Simulation summary

[PBEsol+DMFT] tetragonal RuCo3CuAl3 (space group P4mm): maximum dynamically screened moment of a d shell in the paramagnetic state = 1.221 μB, highest instantaneous on-site magnetic moment of the d electrons = 1.714 μB
[HSEsol] tetragonal Sc4AsTe3 (space group I4/mmm), (100) slab, 11.4 Å thick: calculated band gap E_g = 0.00 eV
[vdW-DF-cx] ordered Zr0.5Ti0.5Pd, (110)-cut slab, roughly 13 angstroms thick, using the ordered phase's crystallographic axes: density of states N(E) averaged over approximately E_F ± 0.2 eV = 1.038 states/eV per atom
[HSE12] orthorhombic Y2Ni2Sn (space group Immm), (010) slab, 11.1 Å thick (remark: doubtful: it includes the strain energy of another functional's geometry): γ_surf = 1.28 J/m²
[GGA-PBEsol] tetragonal AgCuZn2 (space group I-4m2): density of states N(E) averaged over approximately E_F ± 0.4 eV = 0.228 states/eV per atom
[PET-OMat-S (machine-learned potential)] Heusler ScAu2Al, (110) slab, 4.6 Å thick: γ_surf = 1.03 J/m²
[GGA-PBEsol] Mg3YCu3, (0001)-cut slab, roughly 9 angstroms thick, using the ordered phase's crystallographic axes: density of states N(E) averaged over approximately E_F ± 0.2 eV = 0.599 states/eV per atom
[HSE06 hybrid DFT] monoclinic Ni8Ga2Sb (space group C2/m): density of states N(E) averaged over approximately E_F ± 0.4 eV = 0.495 states/eV per atom
[r2SCAN meta-GGA] Hg8S6TeSe (space group Pm): avg. distance from Se to its 4 NNs = 2.687 Å, avg. distance from Te to its 4 NNs = 2.808 Å
[GGA-PBEsol] stannite copper zinc germanium selenide (space group I-42m), Mn-on-Zn substitution (MnZn), substituted fraction x = 1/4: substitutional energy = 0.76 eV
[r2SCAN meta-GGA] orthorhombic SnSi5 (space group Cmc21): density of states N(E) averaged over approximately E_F ± 0.4 eV = 0.047 states/eV per atom
[HSE06 hybrid DFT] orthorhombic MnCo3B2 (space group Fmm2): density of states N(E) averaged over approximately E_F ± 0.2 eV = 0.208 states/eV per atom, spin polarization around the Fermi energy = -25.20 %, maximum spin magnetic moment on a single atom = 3.364 μB
[HSE06 hybrid DFT] trigonal Ba2Sr3Ta4O15 (space group P3m1): volume = 13.8 Å3/atom
[SevenNet-0 (machine-learned potential)] triclinic In7GeN6As2 (space group P1), closely spaced impurity pair: E_int of the pair (< 0 for attraction) = -0.236 eV
[PET-OMat-S (machine-learned potential)] tetragonal VWO5 (space group P4/n): volume = 15.1 Å3/atom
[PET-OMAD-S (machine-learned potential)] orthorhombic TiW2Al9 (space group Fmmm): volume = 15.0 Å3/atom
[vdW-DF-C09] tetragonal Ta5Rh4Pd (space group P4/mmm), (101) slab, 11.2 Å thick (remark: doubtful: it includes the strain energy of another functional's geometry): γ_surf = 3.18 J/m²
[MS0] trigonal Ca2MgS3 (space group P-3m1) (remark: doubtful: it includes the strain energy of another functional's geometry): E_form = -2.07 eV per atom
[DD-PBE0] trigonal Sr2CN2F2 (space group P-3m1), S-on-F substitution (SF), substituted fraction x = 1/8: calculated largest gap near E_F = 3.667 eV, calculated energy gap between occupied and unoccupied states = 2.643 eV, total magnetization of the cell = 1 μB, maximum spin magnetic moment on a single atom = 0.695 μB
[r2SCAN+D3(BJ)-ATM] orthorhombic ZrAuGa (space group Pnma), (010) slab, 8.0 Å thick: density of states N(E) averaged over approximately E_F ± 0.2 eV = 0.856 states/eV per atom
[r2SCAN meta-GGA] Mg3Y4Ir (space group P4/mmm), neutral Y-on-Ir antisite, 32-atom cell: density of states N(E) averaged over approximately E_F ± 0.4 eV = 0.857 states/eV per atom
[r2SCAN meta-GGA] monoclinic Ti4PdS8 (space group C2/m): lattice constant a = 11.80 Å, b-axis lattice constant = 6.875 Å, c-axis lattice parameter = 8.291 Å
[MS-PBEl] cubic Sr2TiRuO6 (space group Fm-3m): density of states N(E) averaged over approximately E_F ± 0.4 eV = 0.226 states/eV per atom, spin polarization around the Fermi energy = -87.15 %, maximum spin magnetic moment on a single atom = 1.404 μB
[r2SCAN meta-GGA] monoclinic Hg6Zn3Cd3Se4Te8 (space group C2): D_calc = 6.773 g/cc, mean nearest-neighbor separation = 2.668 Å, lattice constant a = 8.958 Å, b-axis lattice constant = 37.49 Å, c-axis lattice parameter = 6.330 Å, β (conventional cell) = 134.8 °